DFT results

CHC(O)CC(O)O_ads on iridium (100) was studied in rev-vdW-DF2, where its shortest C–Ir bond length between adsorbate and surface equals 2.08 Å, its shortest O–Ir bond length between adsorbate and surface equals 2.10 Å, its C–H bond length in the adsorbate equals 1.10 Å, its max. C-C bond length (adsorbate) equals 1.53 Å and its maximum C–O bond distance in the adsorbate equals 1.45 Å.